DFT results

* TaNi2Ge3 (P4/mmm): HSE06 calculated electronic band gap 0.00 eV
* TiPt4S3Se7 (P3m1), As substituting for S (site 1 of 3), 1 in 9: HSE06+D3(BJ) density of electronic states g(E) within roughly 0.4 eV on either side of the Fermi level 0.128 states/eV per atom
* Ag2Cr2TiSe6 (#162), (10-10) facet, 10.8 Å thick: r²SCAN surface energy γ 0.59 J m⁻²
* Ag9Cu (#47): PET-OMat-S (machine-learned potential) lowest zone-center optical phonon frequency (negative if imaginary) 23.38 cm⁻¹
* W3CoB3 (#63): r2SCAN+SOC density of electronic states g(E) within roughly 0.4 eV on either side of the Fermi level 0.397 states/eV per atom
* CaMgZn2Al2 (P-3m1), Hg substituting for Zn, 1 in 12: PBEsol density of electronic states g(E) within roughly 0.4 eV on either side of the Fermi level 0.394 states/eV per atom
* Ti3Co2Al3 (P-62m), neutral Ti vacancy, 24-atom cell, from the pure elements: MACE-MPA-0 (machine-learned potential) formation energy E_f 2.71 eV
* Co2GeSi (#146), neutral Co vacancy (site 3 of 4), 32-atom cell, chemical potentials of the pure elements: HSE06 (remark: doubtful: it includes the strain energy of another functional's geometry) formation energy E_f 0.56 eV
* TiRh6Al5 (#65), (010) facet, 6.3 Å thick: PBEsol (remark: doubtful) density of electronic states g(E) within roughly 0.2 eV on either side of the Fermi level 0.686 states/eV per atom
* Ba3Ca (#123), (110) facet, 10.1 Å thick: HSE06 calculated electronic band gap 0.00 eV
* RbCrF6 (R-3), (11-20) surface, 7.5 Å film: PBEsol magnetization M 0.12 μB per atom
* TiPt2Zn2 (#12), (100) facet, 9.2 Å thick: vdW-DF-C09 density of electronic states g(E) within roughly 0.2 eV on either side of the Fermi level 0.715 states/eV per atom